{"formula": "Al(CH₃CH(CH₂)CH₃)Cl₂* → AlCl₂* + CH₃CH(CH₂)CH₃* on the Al-terminated Al₃Ta(110) surface", "xc": "harmonic transition-state theory on rev-vdW-DF2", "remark": "this method missed its lab check on barriers", "log₁₀ of the forward rate constant kf (s⁻¹) at 200 °C": 6.8, "log₁₀ of the forward rate constant kf (s⁻¹) at 300 °C": 7.8, "log₁₀ of the forward rate constant kf (s⁻¹) at 400 °C": 8.5, "log10 of the reverse rate constant in s⁻¹ at 300 °C, per site at unit coverages": 12.3, "log10 of the reactive sticking coefficient at 300 °C": 0.0}
{"formula": "Co at the coincidence interface of Mo(001) with TiN(001)", "case": "one solute atom per 0.79 nm², matched at 8:9 surface cells, rotated by 45°, TiN strained by -0.7% and -0.7%", "xc": "r2SCAN", "remark": "this method missed its lab check; an idealized interface, with no sites tried inside the TiN", "Rice-Wang ΔW_sep per solute, solute retained on the cleaved Mo surface (< 0 embrittling) [eV]": 1.11, "change in work of separation per unit area (solute on the Mo fracture surface) [J/m^2]": 0.22}
{"formula": "superlattice built from repeated rutile TiO₂/GeO₂ (001) bilayers", "case": "2 and 2 cation planes in turn, stress-free, space group P-421m, the ideal rutile cell's axes a ≤ b", "xc": "PBEsol on r2SCAN+rVV10 geometries", "remark": "not checked against measurements", "a-axis Born effective charge averaged over the O atoms [e]": -2.63, "mean Born effective charge Z*bb of O [e]": -2.63, "mean Z*cc(O) [e]": -2.96}
{"formula": "single Ir adatom at a B-type step on Ir(111) with Zn in every other edge site", "xc": "transition-state theory on r2SCAN+rVV10", "remark": "this method missed its lab check on barriers; the adatom is metastable, as it's lower once it enters or rearranges the surface; the added element's arrangement is assumed", "interlayer mass-transport rate per path, hopping mechanism, downward, at 25 °C [s⁻¹]": 1.8e-07, "interlayer mass-transport rate per path, hopping mechanism, downward, at 100 °C [s⁻¹]": 0.0012, "interlayer mass-transport rate per path, hopping mechanism, downward, at 250 °C [s⁻¹]": 27, "interlayer mass-transport rate per path, hopping mechanism, downward, at 400 °C [s⁻¹]": 7000}
{"formula": "interstitial hydrogen near the interface between Si₄O₅N₂ and Si(001)", "case": "0.9 Å into the Si from interface 1, bonded to 1 N at charge +1, bonded to 1 Si at charge -1", "xc": "HSE06", "remark": "one site in one model; one charge is only metastable; a lower state of another sort isn't counted; its depth differs with its charge; this method missed its lab check; includes rebonding", "ΔQ between the relaxed geometries of charge states +1 and 0 [amu^½ Å]": 5.0}
{"formula": "an isolated pair of neutral Li and In atoms", "case": "lowest electronic state found, relative to the separate atoms", "xc": "scalar-relativistic MP2", "remark": "not checked against measurements", "interatomic potential energy U(r) at r = 1.4 Å [eV]": 7.432, "interatomic potential energy U(r) at r = 1.5 Å [eV]": 5.239, "interatomic potential energy U(r) at r = 1.6 Å [eV]": 3.666, "interatomic potential energy U(r) at r = 1.8 Å [eV]": 1.711, "interatomic potential energy U(r) at r = 2 Å [eV]": 0.617, "interatomic potential energy U(r) at r = 2.2 Å [eV]": -0.107}
{"formula": "amorphous InGaZnO₄ with a low mass density of 4.75 g cm⁻³", "case": "Ga atom (bonded to 4 O at 1.81 to 1.87 Å), defect-free, quenched sample 4", "xc": "r2SCAN with semicore states", "remark": "such values missed their lab check; a learned potential made the glass", "⁷¹Ga quadrupolar coupling constant C_Q [MHz]": -19.7}
{"formula": "a-In-Zn-O (cation ratio In:Zn = 1:2)", "case": "In atom (bonded to 5 O; 2.70 Å from the defect) at interstitial H (charge +1; as a hydroxyl; nearest metals Zn at 2.4 Å, Zn at 2.6 Å, Zn at 2.6 Å, In at 2.7 Å and Zn at 2.8 Å)", "xc": "r2SCAN", "remark": "such values missed their lab check, which had only other elements; a learned potential made the glass", "QCC C_Q for In-115 [MHz]": -283, "η (EFG)": 0.56}
{"formula": "BN", "sg": "F-43m", "case": "interstitial Ru", "xc": "r2SCAN with HSE06 band edges", "remark": "a lower state may be missing; not converged with the cell's size; less sure for a partly filled d or f shell; a charge may not be stable; the host's gap may be too narrow", "donor level (0/+1) above Ev [eV]": 3.87, "donor level (0/+1) below Ec [eV]": 1.92}
{"formula": "Br/Mo(110) with 10.7 Br atoms nm⁻² adsorbed on the originally clean surface", "case": "reaction Br(g) → Br(surface), 0.84 nm² cell", "xc": "RPBE//r2SCAN+rVV10", "remark": "r2SCAN+rVV10 missed its lab check", "avg. reaction energy, zero to current coverage [eV]": -2.49}
{"formula": "16-formula-unit anatase TiO₂ cell containing 2 Er_Ti and 1 oxygen vacancy (V_O)", "case": "lowest arrangement found, stress-free, space group P1, the ideal anatase cell's axes a ≤ b", "xc": "PBEsol", "remark": "not checked against measurements; the anatase cell is probably only metastable; functionals disagree on whether it's polar; includes local shifts around the defects", "average a-axis polar displacement of titanium atoms [Å]": 0.008, "average b-axis polar displacement of titanium atoms [Å]": 0.016, "c component of the average Ti polar displacement [Å]": 0.008}
{"formula": "amorphous carbon-doped silicon oxide (SiCOH) with a methyl/Si molar ratio of two thirds (represented by Si₂₇C₁₈O₄₅H₅₄)", "case": "reaction Si-CH3 + HF → Si-F + CH4 of one molecule with one Si-CH3 bond, at one 1.83 Å bond picked as typical, with the attacked Si bonded to 3 O and 1 C, and the leaving C to 3 H and 1 Si at angles of 108°, 111° and 113° to the bond", "xc": "PBE0-D3(BJ) on r2SCAN+rVV10 geometries", "remark": "not checked against measurements; the glass is a bond-switching model", "encounter complex energy relative to the infinitely separated molecule and glass [eV]": -0.31}
{"formula": "an O vacancy with added 2 F near the interface of amorphous SiO2 on amorphous InGaZnO4", "case": "1.3 Å into the amorphous InGaZnO4 from interface 1", "xc": "r2SCAN", "remark": "one site in one model; shallow levels aren't counted", "q for E_VBM ≤ EF ≤ E_CBM in a-InGaZnO₄ [e]": 0.00}
{"formula": "In₂O₃ (bixbyite), (111) surface, no adsorbates", "case": "reaction In(CF3COO)2* + CF3COOH(g) → In(CF3COO)3* + H* (on O) at a top In atom (originally bonded to 5 O), 1.78 nm² cell", "xc": "r2SCAN+rVV10", "remark": "not checked against measurements; a state may be metastable", "ligand-uptake reaction energy [eV]": -1.99}
{"formula": "cyclo[CH(O)CH₂CHCHCHCHCH₂CH]* + O* → cyclo[C(O)CH₂CHCHCHCHCH₂CH]* + OH* on Cu(111)", "xc": "harmonic transition-state theory on RPBE//rev-vdW-DF2", "log10 of the forward rate constant in s⁻¹ at 200 °C, per site at unit coverages": 7.1, "log10 of the forward rate constant in s⁻¹ at 300 °C, per site at unit coverages": 8.4, "log10 of the forward rate constant in s⁻¹ at 400 °C, per site at unit coverages": 9.3, "log10 of the reverse rate constant in s⁻¹ at 300 °C, per site at unit coverages": -0.7}
{"formula": "the aqueous equilibrium [Zr(C3H2O4)(OH)2(H2O)3] ⇌ [Zr(C3H2O4)(OH)3(H2O)]⁻ + H2O + H⁺", "case": "ligand, in any protonation state: malonate", "xc": "LC-ωPBE-D3(BJ)/SMD//B3LYP-D4 with no outer waters and a literature proton hydration energy", "remark": "the same calculation in ωB97M-V/SMD missed its lab check; the method's mean absolute error on like measurements is 4.1 log units", "pKa (25 °C)": 2.6}
{"formula": "SiCl₃* → SiCl₂* + Cl* on Co/Si-terminated CoSi₂(110)", "xc": "rev-vdW-DF2", "r(Cl···Si) of the scissile bond in the transition structure [Å]": 2.56, "ν_imag of the transition state (magnitude, slab frozen) [1/cm]": 38, "net QTAIM charge on the adsorbate in the transition state [e]": -0.29, "zero-point energy correction to the forward activation energy [eV]": -0.01}
{"formula": "Co(CH₂CHCH)* on Co(0001)", "xc": "rev-vdW-DF2", "nearest-neighbor distance from adsorbate Co to surface Co [Å]": 2.23, "minimum adsorbate–surface C–Co distance [Å]": 2.02, "intra-adsorbate Co–C bond length [Å]": 2.10, "maximum C–H bond distance in the adsorbate [Å]": 1.14, "maximum C-C bond length within the adsorbate [Å]": 1.45}
{"formula": "amorphous In-Ga-Zn-O (In:Ga:Zn = 1:1:4)", "case": "Zn atom (bonded to 4 O; 1.72 Å from the defect) at an O vacancy (charge 0; the missing O was bonded to 2 Ga and 1 Zn; nearest metals Ga at 1.4 Å, Ga at 1.6 Å, Zn at 1.7 Å, Ga at 3.1 Å and Ga at 3.5 Å)", "xc": "LAK on r2SCAN geometries", "remark": "such values missed their lab check; a learned potential made the glass", "⁶⁷Zn NQCC (C_Q) [MHz]": 14.1}
{"formula": "6.25 cat.% Al-doped tetragonal Hf₀.₅Zr₀.₅O₂ (P42/nmc) with 1.56% compensating plus 3.12% uncompensated vacancies on the O sites", "case": "stress-free, one quasi-random Hf15Zr15Al2O61 cell", "xc": "r2SCAN+rVV10", "remark": "the cell is held, and may deform if free", "effective polar-mode frequency [1/cm]": 169}
{"formula": "bare, unpassivated (001) surface of the C54 polymorph of TiSi₂", "case": "surface Si atom (bonded to 2 Si and 4 Ti, and to B of the adsorbate; 0.1 Å below the adsorbate-free surface's top heavy atom) beside intact adsorbed BCl3, coverage 0.64 per nm²", "xc": "RPBE ΔSCF on r2SCAN+rVV10 geometries", "remark": "its lab check passed, but had no case like this; the thin slab distorts; the surface is metastable, as it has a lower form", "Si 2p3/2 binding energy (referenced to the Fermi level, calibrated to one measured line) [eV]": 99.03, "Si 2p3/2 core-level shift with respect to the substrate line [eV]": -0.05}
{"formula": "the second intermediate in the aqueous cleavage of the Si-O bond of Si(OH)3-OSi(OH)3 (a cluster model of SiO2) by H2O2 (keeping its O-O bond)", "case": "3 further explicit waters, etchant at 1 mol/L, associative path; at this point: adduct", "xc": "ωB97M-V/SMD//B3LYP-D4", "WBI of the Si–O bond to the leaving group": 0.37, "intrinsic atomic orbital partial charge on the central silicon atom [e]": 1.88, "partial charge on the leaving oxygen from intrinsic atomic orbital analysis [e]": -0.86}
{"formula": "Bi₅TiLa₃", "sg": "P6₃/mcm", "case": "r2SCAN structure", "xc": "PBEsol", "remark": "without dispersion, so weakly bound layers or chains may lie too far apart", "ρλ along the a axis at constant λ [×10⁻¹⁶ Ω m²]": 67.0, "resistivity–mean free path product for transport along c, constant-λ approximation [×10⁻¹⁶ Ω m²]": 19.3, "ρ0λ from the directionally averaged conductivity in the constant-mean-free-path approximation [×10⁻¹⁶ Ω m²]": 36.8}
{"formula": "organosilicate glass (SiCOH) with CH3/Si = 1/3 (Si₃₀C₁₀O₅₅H₃₀ model)", "case": "one Kr atom", "xc": "r2SCAN+rVV10", "remark": "not checked against measurements; the glass is a bond-switching model", "median permeation activation energy EP (5 cells, maximum along the most favorable pathway through the glass, measured from the free gas) [eV]": 0.63, "permeation barrier including zero-point energy, from the gas phase to the top of the easiest path through the glass (median over 5 cells) [eV]": 0.65, "energy barrier for diffusion along the easiest path through the glass (highest point minus lowest-energy site, median of 5 supercells) [eV]": 0.94, "ZPE-corrected diffusion barrier (highest point on the lowest-barrier path through the glass, relative to the most stable site, median of 5 cells) [eV]": 0.95}
{"formula": "Al₅Y₃O₁₂ garnet", "case": "C at the Y position (CY)", "xc": "HSE06", "remark": "this method missed its lab check on levels", "zero-phonon transition energy for hole capture by the q = 0 defect [eV]": 3.67, "lattice reorganization energy λ (h⁺ capture, initial q = 0) [eV]": 2.45, "average phonon energy ⟨ħω⟩ for hole trapping at a defect of charge 0 [meV]": 95, "Huang–Rhys factor S (lower bound, hole capture, q = 0)": 25.8, "classical hole capture barrier (q = 0) [eV]": 0.15, "luminescence peak if a centre of charge 0 captures a hole radiatively [eV]": 1.22}
{"formula": "Y,Nb-codoped polar orthorhombic Hf₀.₅Zr₀.₅O₂ (Pca2₁) with 12.5% Y and 12.5% Nb on the cation sites", "case": "stress-free, one quasi-random Hf12Zr12Y4Nb4O64 cell, single domain, axis 1 the long one and 3 along the polarization as counted from fluorite", "xc": "r2SCAN", "remark": "not checked against measurements", "C11 [GPa]": 300, "C22 [GPa]": 368, "C33 [GPa]": 363, "C23 [GPa]": 117, "C13 [GPa]": 83, "C12 [GPa]": 110}
{"formula": "gaseous TiH3Cl", "case": "name: chlorotrihydridotitanium", "xc": "ωB97M-V//ωB97X-D3(BJ)", "H 1s character of the vertically ionized orbital [%]": 58, "Ti 3d character of the vertically ionized orbital [%]": 35, "weight of the vertical-ionisation hole orbital outside the span of the occupied free-atom shells [%]": 4, "√⟨r²⟩ of the orbital emptied upon vertical ionization [Å]": 1.6}
{"formula": "amorphous In-Ga-Zn oxide (In:Ga:Zn = 1:1:2)", "case": "O atom (neighbours Zn at 1.94 Å (which has 4 O), In at 2.13 Å (5 O), In at 2.27 Å (4 O), In at 2.38 Å (5 O); 3.78 Å from the defect) at an O vacancy (charge 0; the missing O was bonded to 2 In and 1 Ga; nearest metals In at 2.0 Å, In at 2.4 Å, Ga at 2.6 Å, Zn at 3.1 Å and In at 3.8 Å)", "xc": "LAK ΔSCF on r2SCAN geometries", "remark": "not checked against measurements; a learned potential made the glass", "ΔBE(O 1s) relative to the O mean in the defect-free film [eV]": -0.11}
{"formula": "removal of one chlorine atom from an isolated GaClI₂ molecule to leave GaI₂", "xc": "ωB97M-V//ωB97X-D3(BJ)", "remark": "not checked against measurements", "bond strength (BDE, 0 K) [eV]": 3.96}
{"formula": "amorphous SiO2 with 4.1 OH per nm²", "case": "band of the antisymmetric Si-Cl stretch of Cl bonded to Si (mixed with the skeletal bend at Si bonded to C, two Cl and O; one mode per cell) at the reacting site after the step O-H* + Si(nPr)Cl3 → O-Si(nPr)Cl2* + HCl, 1.5 nm² cell", "xc": "r2SCAN+rVV10", "remark": "one small patch, and a learned potential made the glass; the product may have lower forms", "⟨d⟩ of the stretching bonds [Å]": 2.055, "bond-parallel Cartesian force constant k∥ between the two bonded atoms [eV/Å²]": 13.7, "contribution of the assigned motion to the band [%]": 76}
{"formula": "amorphous HfO2 with 6.7 OH per nm²", "case": "reaction [C6H6N]* + MoCl5 → Cl* + [C6H6N]MoCl4 at a full inhibitor layer of aniline (bound by aniline + OH* → C6H6N* + H2O; 4.2 per nm²), less one molecule per cell,, 1.19 nm² cell, gas at 10 Pa", "xc": "transition-state theory on r2SCAN+rVV10", "remark": "not checked against measurements; in the adsorbed product the ligand only bridges to the surface; one patch of a glass that a learned potential made; with estimated vibrations", "log10 of the net rate per site in s⁻¹ at 250 °C, for this reaction in the absence of competing ones": 3.7, "log10 of the net rate per site in s⁻¹ at 400 °C, for this reaction in the absence of competing ones": 4.0, "log10 of the net rate per site in s⁻¹ at 550 °C, for this reaction in the absence of competing ones": 3.4}
{"formula": "A-La₂O₃", "case": "N-vacancy pair (NO–VO), charge +1, on the O site with 4 La at 2.37 to 2.45 Å and the O site with 6 La at 2.73 Å, atom: N with 6 La at 2.51 to 2.98 Å and 2 O at 3.16 Å, part of the defect", "xc": "r2SCAN", "N Bader charge q (ground state) [e]": -1.81}